HSE06 predicts that wolframite-type MoMgO4(001) (7.3 Å thick) has an electron affinity of 4.21 eV.
r2SCAN+SOC gives SnKH(010) in P2_1/m (9.2 Å thick) (remark: doubtful: it includes the strain energy of another functional's geometry) a surface energy of 0.44 J/m².
PBEsol predicts that EuZn2Si2 in Fmmm has a bulk modulus of 81 GPa.
r2SCAN predicts that LaPTe(010) in Pnma (6.0 Å thick) has a surface energy of 0.91 J/m².
revTPSS predicts that InMgCsAs2 in C2/m has a calculated band gap of 0.87 eV.
SCAN+rVV10 predicts that a neutral H interstitial in PdSrP in P-6m2 (24 atoms per supercell, pure elements as reference) (remark: doubtful: it includes the strain energy of another functional's geometry) has a formation energy of 0.11 eV.
r2SCAN+D3(BJ) gives substitutional I on the Se site (next to 2 Ca and 4 La) in La3CaSe4 in Cmmm (1/16 substitution) a density of states within about 0.4 eV of the Fermi level of 0.531 states/eV per atom.
HISS gives L21 AlPd2Ti(110) (15.3 Å thick) a calculated band gap of 0.00 eV.